Task: estimate the r2SCAN+rVV10 result for TcBr4 (Pbca).
Answer: gap slope with pressure -85.7 meV/GPa, calculated gap slope with log volume 1.30 eV, calculated least direct gap slope with log volume 1.30 eV, log moment slope with log volume 0.14 and hydrostatic bulk modulus 15.2 GPa

Q: What does r2SCAN give for Ca6Al7O16F (I-42d)?
A: The gap slope with pressure is 22.6 meV/GPa, the calculated gap slope with log volume is -2.52 eV, the calculated least direct gap slope with log volume is -2.52 eV and the hydrostatic bulk modulus is 111 GPa.

Task: estimate the r2SCAN result for K2Ag4S3 (C2/m).
Answer: gap slope with pressure 1.0 meV/GPa, calculated gap slope with log volume -0.04 eV, calculated least direct gap slope with log volume -0.04 eV and hydrostatic bulk modulus 37.6 GPa

Task: estimate the r2SCAN result for Sr2GdCu2GaO7 (Ima2).
Answer: gap slope with pressure 1.9 meV/GPa, calculated gap slope with log volume -0.24 eV, calculated least direct gap slope with log volume -0.44 eV, log moment slope with log volume 0.05 and hydrostatic bulk modulus 125 GPa

Q: What does r2SCAN give for MoB2O6 (C2)?
A: The gap slope with pressure is -1.3 meV/GPa, the calculated gap slope with log volume is 0.08 eV and the hydrostatic bulk modulus is 61.1 GPa.

Task: estimate the r2SCAN+rVV10 result for SrYCuTe3 (Cmcm).
Answer: gap slope with pressure -40.9 meV/GPa, calculated gap slope with log volume 1.77 eV, calculated least direct gap slope with log volume 0.81 eV and hydrostatic bulk modulus 43.3 GPa

Task: estimate the r2SCAN result for Rb2MgCdF6 (Fm-3m).
Answer: gap slope with pressure 62.0 meV/GPa, calculated gap slope with log volume -4.41 eV, calculated least direct gap slope with log volume -4.41 eV and hydrostatic bulk modulus 71.0 GPa

Task: estimate the r2SCAN+rVV10 result for InCl (Cmcm).
Answer: gap slope with pressure -285 meV/GPa, calculated gap slope with log volume 5.78 eV, calculated least direct gap slope with log volume 5.04 eV and hydrostatic bulk modulus 20.3 GPa

Q: What does r2SCAN give for BaLa2(Te3O8)(TeO3)2 (C2/c)?
A: The gap slope with pressure is -67.7 meV/GPa, the calculated gap slope with log volume is 3.22 eV, the calculated least direct gap slope with log volume is 2.89 eV and the hydrostatic bulk modulus is 47.5 GPa.

Q: What does r2SCAN+U give for Mn2(CO3)3 (P-1)?
A: The gap slope with pressure is 43.2 meV/GPa, the calculated gap slope with log volume is -1.26 eV, the calculated least direct gap slope with log volume is -1.30 eV, the log moment slope with log volume is 0.12 and the hydrostatic bulk modulus is 29.1 GPa.

Task: estimate the r2SCAN+U result for Li3VF6 (Pna2_1).
Answer: gap slope with pressure -6.9 meV/GPa, calculated gap slope with log volume 0.42 eV, calculated least direct gap slope with log volume 0.60 eV, log moment slope with log volume 0.00 and hydrostatic bulk modulus 60.3 GPa

Task: estimate the r2SCAN+rVV10 result for SrBiSe2F (P4/nmm).
Answer: gap slope with pressure -35.3 meV/GPa, calculated gap slope with log volume 1.85 eV, calculated least direct gap slope with log volume 1.89 eV and hydrostatic bulk modulus 52.5 GPa

Q: What does r2SCAN+rVV10 give for ordered WTe1.5Se0.5 (P-6m2)?
A: The gap slope with pressure is 29.0 meV/GPa, the calculated gap slope with log volume is -1.02 eV, the calculated least direct gap slope with log volume is -1.02 eV and the hydrostatic bulk modulus is 35.3 GPa.

Task: estimate the r2SCAN result for Ba3CaPdO6 (R-3c).
Answer: gap slope with pressure 8.1 meV/GPa, calculated gap slope with log volume -0.82 eV, calculated least direct gap slope with log volume -0.82 eV and hydrostatic bulk modulus 102 GPa

Q: What does r2SCAN+rVV10 give for C6H8CdN10S2 (P21/c)?
A: The gap slope with pressure is -42.6 meV/GPa, the calculated gap slope with log volume is 0.72 eV, the calculated least direct gap slope with log volume is 0.66 eV and the hydrostatic bulk modulus is 17.0 GPa.

Q: What does r2SCAN+U give for Zr2MoO6 (P-1)?
A: The gap slope with pressure is -0.7 meV/GPa, the calculated gap slope with log volume is 0.16 eV, the calculated least direct gap slope with log volume is 0.25 eV, the log moment slope with log volume is 0.22 and the hydrostatic bulk modulus is 224 GPa.

Task: estimate the r2SCAN result for Cs4KLiGa2F12 (R-3m).
Answer: gap slope with pressure 162 meV/GPa, calculated gap slope with log volume -5.81 eV, calculated least direct gap slope with log volume -5.81 eV and hydrostatic bulk modulus 35.9 GPa

Task: estimate the r2SCAN+rVV10 result for Sr4GeP4 (P4_2/nmc).
Answer: gap slope with pressure -27.3 meV/GPa, calculated gap slope with log volume 1.42 eV, calculated least direct gap slope with log volume 1.42 eV and hydrostatic bulk modulus 51.9 GPa

Q: What does r2SCAN give for Cu3B2P2O9(HPO4)(OH)2 (Cc)?
A: The gap slope with pressure is -4.1 meV/GPa, the calculated gap slope with log volume is 0.41 eV, the log moment slope with log volume is 0.00 and the hydrostatic bulk modulus is 99.4 GPa.

Task: estimate the r2SCAN result for CaCu2O4 (I4_1/amd).
Answer: gap slope with pressure -27.7 meV/GPa, calculated gap slope with log volume 1.01 eV, calculated least direct gap slope with log volume 1.41 eV and hydrostatic bulk modulus 36.6 GPa

Task: estimate the r2SCAN+U result for Sr3LaFe2O8 (Amm2).
Answer: gap slope with pressure -4.6 meV/GPa, calculated gap slope with log volume 0.62 eV, calculated least direct gap slope with log volume -1.64 eV, log moment slope with log volume 0.06 and hydrostatic bulk modulus 135 GPa

Task: estimate the r2SCAN result for Zn3Ga2Se6 (R3).
Answer: gap slope with pressure 48.9 meV/GPa, calculated gap slope with log volume -2.25 eV, calculated least direct gap slope with log volume -2.29 eV and hydrostatic bulk modulus 46.0 GPa

Task: estimate the r2SCAN result for Ba3YAl2O8 (P2/c).
Answer: gap slope with pressure 67.3 meV/GPa, calculated gap slope with log volume -5.80 eV, calculated least direct gap slope with log volume -5.67 eV, log moment slope with log volume 0.14 and hydrostatic bulk modulus 86.2 GPa

Task: estimate the r2SCAN result for MgAl2O4 (R3m).
Answer: gap slope with pressure 41.4 meV/GPa, calculated gap slope with log volume -8.27 eV, calculated least direct gap slope with log volume -8.23 eV and hydrostatic bulk modulus 200 GPa
In the lab, MgAl2O4 (spinel, Fd-3m) shows a bulk modulus of 197.9 GPa (298 K, adiabatic).